First-principles data

low-k organosilicate glass (SiCOH) with a 2:3 CH3:Si ratio (Si27C18O45H54 supercell), reaction Si-CH3 + H2O → Si-OH + CH4 of one molecule with one Si-CH3 bond, at one 1.84 Å bond picked for a low product, with the attacked Si bonded to 3 O and 1 C, and the leaving C to 3 H and 1 Si at angles of 107°, 112° and 113° to the bond, before the molecule comes by r²SCAN+rVV10 (remark: the glass is a bond-switching model) → QTAIM charge of the attacked Si center 3.15 e, Bader charge on the leaving C atom -0.76 e
amorphous SiC:H dielectric whose H atomic fraction is 42% (represented by Si40C44H60), reaction Si-CH3 + NH3 → Si-NH2 + CH4 of one molecule with one Si-CH3 bond, at one 1.86 Å bond picked for a low product, with the attacked Si bonded to 4 C, and the leaving C to 3 H and 1 Si at angles of 107°, 113° and 114° to the bond, before the molecule comes by r²SCAN+rVV10 (remark: the glass is a bond-switching model) → QTAIM charge of the attacked Si center 2.75 e, Bader charge on the leaving C atom -0.76 e
non-crystalline SiCN hydrogenated to 39 at.% H (cell formula Si36N22C28H54), reaction Si-N + CH3OH → Si-OCH3 + H-N of one molecule with one Si-N bond, at one 1.79 Å bond picked for a low product, with the attacked Si bonded to 4 N, and the leaving N to 3 Si at angles of 112° and 127° to the bond, at the transition state by r²SCAN+rVV10 (remark: the glass is a bond-switching model) → QTAIM charge of the attacked Si center 3.08 e, Bader charge on the leaving N atom -2.20 e, q_Bader(O of the molecule) -1.29 e, Bader charge on the transferred H atom 0.57 e
non-crystalline Si2N2O, reaction Si-O + H2 → Si-H + H-O of one molecule with one Si-O bond, selected typical bond: 1.65 Å, target Si coordination: 1 O and 3 N, leaving O coordination: 2 Si, bond angle at that O: 115°, reported for the transition state by r²SCAN+rVV10 (remark: a learned potential made the glass) → QTAIM charge of the attacked Si center 3.05 e, Bader charge on the leaving O atom -1.56 e, net Bader charge on the reacting molecule's attacking H -0.64 e, Bader charge on the transferred H atom 0.59 e
amorphous SiO2 of low density, reaction Si-O + HF → Si-F + H-O of one molecule with one Si-O bond, at one 1.61 Å bond picked as typical, with the attacked Si bonded to 4 O, and the leaving O to 2 Si at an angle of 146° to the bond, before the molecule comes by r²SCAN+rVV10 (remark: the glass is a bond-switching model) → QTAIM charge of the attacked Si center 3.26 e, Bader charge on the leaving O atom -1.63 e
amorphous silicon oxycarbide with 9% C and no H (modelled as Si42C10O64), reaction Si-O + H2O → Si-OH + H-O of one molecule with one Si-O bond, at one 1.61 Å bond picked as typical, with the attacked Si bonded to 4 O, and the leaving O to 2 Si at an angle of 129° to the bond, at the transition state by r²SCAN+rVV10 (remark: the glass is a bond-switching model; the attacked bond doesn't fully break) → QTAIM charge of the attacked Si center 3.27 e, Bader charge on the leaving O atom -1.53 e, q_Bader(O of the molecule) -1.38 e, Bader charge on the transferred H atom 0.65 e
hydrogenated silicon-rich silicon nitride (SRN, a-SiN:H, H atomic fraction 13%) represented by Si52N56H16, reaction Si-N + H2O → Si-OH + H-N of one molecule with one Si-N bond, initial state with the molecule next to one typical site: 1.71 Å bond, target Si with 4 N neighbors, leaving N with 3 Si neighbors, angles to the bond 105° and 117° by r²SCAN+rVV10 (remark: the glass is a bond-switching model) → QTAIM charge of the attacked Si center 3.08 e, Bader charge on the leaving N atom -2.31 e, q_Bader(O of the molecule) -1.28 e, Bader charge on the transferred H atom 0.62 e
a-SiN:H ([H] = 20 at.%, cell composition Si44N62H26), reaction Si-N + CH3OH → Si-OCH3 + H-N of one molecule with one Si-N bond, at one 1.74 Å bond picked as typical, with the attacked Si bonded to 1 H and 3 N, and the leaving N to 3 Si at angles of 111° and 126° to the bond, at the transition state by r²SCAN+rVV10 (remark: the glass is a bond-switching model; the attacked bond doesn't fully break) → QTAIM charge of the attacked Si center 2.99 e, Bader charge on the leaving N atom -2.20 e, q_Bader(O of the molecule) -1.28 e, Bader charge on the transferred H atom 0.56 e